Simulation summary

Ti2Nb5Mo (space group I4/mmm), Hf substituting for Nb (14-fold site), 1 in 20; MS0 (remark: doubtful: it includes the strain energy of another functional's geometry); energy of substitution: 0.13 eV
Au5Ag4Al (space group P4/mmm), Pb_Al, 1 of 4 replaced; BEEF-vdW (remark: doubtful: it includes the strain energy of another functional's geometry); energy of substitution: 2.19 eV